Simulation summary

ordered PbS0.5Se0.5 (space group #129), +1.5% shear strain between [100] and [001] by rVV10 => lowest Γ-point phonon frequency excluding acoustic modes (imaginary reported as negative) 14.79 cm-1
ZrPt3Si3Ge (space group Pm) by PET-OMAD-S (machine-learned potential) => lowest Γ-point phonon frequency excluding acoustic modes (imaginary reported as negative) 35.60 cm-1
GaAlNAs (space group #156) by GGA-PBEsol => lowest Γ-point phonon frequency excluding acoustic modes (imaginary reported as negative) 83.24 cm-1
zirconium platinum selenide ZrPtSe4 (space group #10), +2.25% shear strain between [001] and [010] by SevenNet-0+D3(BJ) (machine-learned potential) => lowest Γ-point phonon frequency excluding acoustic modes (imaginary reported as negative) -27.21 cm-1
ordered Cd0.5Zn0.5O (space group #160), +1% biaxial strain in the (11-20) plane, other dimensions held by GGA-PBE => lowest Γ-point phonon frequency excluding acoustic modes (imaginary reported as negative) 63.62 cm-1
α-SnO (space group #129) by LDA => lowest Γ-point phonon frequency excluding acoustic modes (imaginary reported as negative) 119.5 cm-1
ordered SrZr0.5Ti0.5O3 (space group #87), +1% uniaxial strain along [001], other dimensions held by GGA-PBEsol => lowest Γ-point phonon frequency excluding acoustic modes (imaginary reported as negative) 21.28 cm-1, ε∞ (isotropic average) 5.383, static refractive index n(0) averaged over directions 2.320, Δn (ne − no) 0.013
Ti2MnFe (space group P4/mmm), +1.5% biaxial strain in the (001) plane by GGA-PBE => lowest Γ-point phonon frequency excluding acoustic modes (imaginary reported as negative) 151.8 cm-1